| Crystal | Symmetry | Method | Absorption cross section per unit volume of a small sphere in water from 400 to 700 nm [μm²/μm³] | Absorption cross section per unit volume of a small sphere in water from 700 to 1350 nm [μm²/μm³] |
|---|---|---|---|---|
| Ta4Ru5Ga | P4/mmm | DFT-r2SCAN | 7.9 | 5.2 |
| Ti3B3N | Cmcm | DFT-r2SCAN | 15 | 5.8 |
| BaSrAu | P3m1 | r2SCAN+rVV10 | 67 | 6.5 |
| Sc4Ga3Sn | Imm2 | DFT-r2SCAN | 18 | 5.6 |
| La3Ru2Pd2Ge4 | Immm | DFT-r2SCAN | 16 | 7.0 |
| AgAu2SnTe4 | I-42m | r2SCAN+rVV10 | 13 | 11 |
| YGaAl | C2/m | DFT-r2SCAN | 12 | 5.7 |
| Ti2SnP | R3m | DFT-r2SCAN | 12 | 5.4 |
| Ti2Ta3Ge3 | P6_3/mcm | DFT-r2SCAN | 12 | 5.2 |
| Y3CuAl3Ge2 | P-62m | DFT-r2SCAN | 12 | 3.4 |
| Hf2Rh5Ge | Pbam | DFT-r2SCAN | 8.9 | 3.6 |
| Ca2Rh3PdSb4 | P-4m2 | DFT-r2SCAN | 29 | 6.8 |
| CrCo2GaC | P4/mmm | DFT-r2SCAN | 14 | 4.5 |
| Ba2YMg2Bi4 | C2/m | r2SCAN+rVV10 | 9.4 | 4.7 |
| Ta2Nb5Au | I4/mmm | DFT-r2SCAN | 13 | 3.2 |
| CaMgZn | Cmcm | DFT-r2SCAN | 25 | 3.8 |